Crystal & Symmetry & Case & Functional & Result \\
\hline
Pt3PdSi4 & Pm & +2.25% biaxial strain in the (010) plane, other dimensions held & DFT-LDA & mean NN distance 2.433 Å; shortest bond length from Pt to its first coordination sphere 2.424 Å; maximum first-shell bond length around platinum 2.967 Å \\
HfPbPBr & - & sheet & DFT (PBEsol) & mean NN distance 2.637 Å; thickness d from the bottommost to the topmost atom 7.359 Å; unit-cell edge length a 3.551 Å; lattice constant b 6.054 Å; average Hf-site bond length (5 nearest neighbors) 2.644 Å \\
CuFeV$_{4}$O$_{12}$ & P$\bar{1}$ & +1% strain along [100], no Poisson relaxation & DFT-LDA & mean NN distance 1.721 Å; shortest bond length from O to its first coordination sphere 1.640 Å; maximum first-shell bond length around oxygen 2.004 Å \\
Te3MoO12 & R-3 & +1% biaxial strain in the (0001) plane, other dimensions held & DFT (PBE) & mean NN distance 1.931 Å; shortest bond length from Mo to its first coordination sphere 1.911 Å; maximum first-shell bond length around molybdenum 1.911 Å \\
Sn$_{3}$Ge$_{2}$ & R$\bar{3}$m & in the unit cell of Pb$_{3}$Ge$_{2}$ & rVV10 & mean NN distance 3.153 Å; average Sn-site bond length (12 nearest neighbors) 3.482 Å \\
PtAgCuAl & Pmmm & +1% strain along [010], no Poisson relaxation & r2SCAN meta-GGA & mean NN distance 2.652 Å; shortest bond length from Cu to its first coordination sphere 2.652 Å; maximum first-shell bond length around copper 2.859 Å \\
GeSb$_{2}$SeTe$_{3}$ & - & 2D slab, biaxial in-plane strain ε = +3% & DFT (PBEsol) & mean NN distance 2.946 Å; thickness d from the bottommost to the topmost atom 10.32 Å; shortest bond length from Te to its first coordination sphere 2.821 Å; maximum first-shell bond length around tellurium 3.224 Å \\
Sc$_{3}$Ta$_{3}$Al$_{2}$N$_{2}$ & Amm2 & +3% strain along [100], no Poisson relaxation & DFT (PBEsol) & mean NN distance 2.306 Å; shortest bond length from N to its first coordination sphere 2.147 Å; maximum first-shell bond length around nitrogen 2.295 Å \\
TaWSe2S2 & - & sheet & r2SCAN meta-GGA & mean NN distance 2.465 Å; thickness d from the bottommost to the topmost atom 3.420 Å; unit-cell edge length a 3.336 Å; lattice constant b 5.778 Å; average W-site bond length (6 nearest neighbors) 2.488 Å \\
ZrTiSi4 & F222 & +1.6% biaxial strain in the (010) plane, other dimensions held & r2SCAN meta-GGA & mean NN distance 2.635 Å; shortest bond length from Si to its first coordination sphere 2.613 Å; maximum first-shell bond length around silicon 3.339 Å \\
ZrSi$_{2}$N$_{4}$ & Cc & in the unit cell of GeSi$_{2}$N$_{4}$ & DFT (PBEsol) & mean NN distance 1.755 Å; average Zr-site bond length (4 nearest neighbors) 2.057 Å \\
YAl$_{4}$N$_{5}$ & R$\bar{3}$m & under biaxial strain of +2% in the (10$\bar{1}$0) plane, other dimensions fixed & DFT (PBE) & mean NN distance 2.117 Å; shortest bond length from Y to its first coordination sphere 2.336 Å; maximum first-shell bond length around yttrium 2.341 Å \\
NaC & I4$_{1}$/acd & under biaxial strain of +2.25% in the (001) plane, other dimensions fixed & DFT (PBE) & mean NN distance 1.959 Å; shortest bond length from C to its first coordination sphere 1.265 Å; maximum first-shell bond length around carbon 1.265 Å \\
Pd$_{2}$In$_{3}$ & P$\bar{3}$m1 & in the unit cell of Ni$_{2}$In$_{3}$ & DFT (PBE) & mean NN distance 2.655 Å; average Pd-site bond length (11 nearest neighbors) 2.806 Å \\
SnSe & - & sheet, -0.75% biaxial strain in its plane & DFT (PBE) & mean NN distance 2.726 Å; thickness d from the bottommost to the topmost atom 2.730 Å; shortest bond length from Se to its first coordination sphere 2.726 Å; maximum first-shell bond length around selenium 3.029 Å \\
HfSSe & - & 2D slab, biaxial in-plane strain ε = -1% & DFT (PBEsol) & mean NN distance 2.561 Å; thickness d from the bottommost to the topmost atom 3.043 Å; shortest bond length from S to its first coordination sphere 2.516 Å; maximum first-shell bond length around sulfur 2.516 Å \\